Simulation summary

DFT-LDA run on trigonal BiTaC2 (P3m1) finished: near-Fermi-level density of states (DOS, window half-width ≈ 0.4 eV) = 0.339 states/eV per atom
GGA-PBE run on orthorhombic ordered Zr0.5Ti0.5Si2 (Pmmn), +3% biaxial strain in the (010) plane finished: near-Fermi-level density of states (DOS, window half-width ≈ 0.4 eV) = 0.303 states/eV per atom, strain energy E_s = 20.12 meV per atom, average in-plane stress (σ_xx + σ_yy)/2 (tensile > 0) = 6.604 GPa
LAK run on trigonal NbW2CN2 (P3m1) finished: near-Fermi-level density of states (DOS, window half-width ≈ 0.4 eV) = 0.498 states/eV per atom
GGA-PBEsol run on rhombohedral Be3Ti (R-3m), +0.8% uniaxial strain along [11-20] finished: near-Fermi-level density of states (DOS, window half-width ≈ 0.4 eV) = 0.530 states/eV per atom, spin polarisation in the vicinity of the Fermi level = -8.54 %, largest atomic spin magnetic moment = 0.593 μB, strain energy E_s = 0.462 meV per atom, uniaxial stress σ (positive in tension) = 1.803 GPa
GGA-PBE run on trigonal CuZnO2 (P3m1), on the lattice of CdZnO2 (remark: doubtful: a control may not isolate what it is meant to, or may not be quite as described) finished: near-Fermi-level density of states (DOS, window half-width ≈ 0.4 eV) = 0.411 states/eV per atom, spin polarisation in the vicinity of the Fermi level = -18.77 %, largest atomic spin magnetic moment = 0.674 μB
SCAN run on hexagonal WMo2N3 (P-6m2) (remark: doubtful: the average over energy may be far from the value at the Fermi level itself, and can even change the other way) finished: near-Fermi-level density of states (DOS, window half-width ≈ 0.4 eV) = 0.431 states/eV per atom
GGA-PBEsol run on orthorhombic Fe6Co5Ni (Cmmm) finished: near-Fermi-level density of states (DOS, window half-width ≈ 0.4 eV) = 0.947 states/eV per atom, spin polarisation in the vicinity of the Fermi level = -66.05 %, largest atomic spin magnetic moment = 2.705 μB
GGA-PBE run on Si8Ge3C3Sn2 (P3m1) finished: near-Fermi-level density of states (DOS, window half-width ≈ 0.4 eV) = 0.206 states/eV per atom
DFT-LDA run on LaMnSi (P4/nmm), no spin finished: near-Fermi-level density of states (DOS, window half-width ≈ 0.4 eV) = 1.309 states/eV per atom
GGA-PBEsol run on rhombohedral Li3Fe3PdO8 (R-3m), -1.6% biaxial strain in the (0001) plane finished: near-Fermi-level density of states (DOS, window half-width ≈ 0.4 eV) = 0.437 states/eV per atom, spin polarisation in the vicinity of the Fermi level = 3.23 %, largest atomic spin magnetic moment = 3.700 μB, strain energy E_s = 4.810 meV per atom, average in-plane stress (σ_xx + σ_yy)/2 (tensile > 0) = -4.592 GPa
DFT-LDA run on TiTa2NbO8 (Cmmm) finished: near-Fermi-level density of states (DOS, window half-width ≈ 0.4 eV) = 0.543 states/eV per atom
WC run on La-123 (Ba2LaCu3O7), -0.8% biaxial strain in the (001) plane (remark: doubtful) finished: near-Fermi-level density of states (DOS, window half-width ≈ 0.4 eV) = 0.349 states/eV per atom